Computed values

1. Li2GeSSe2 in Imm2: DFT (PBEsol) (remark: doubtful: the gap is so narrow that the bands may be inverted) hole mass (harmonic mean over directions) 0.763 m_e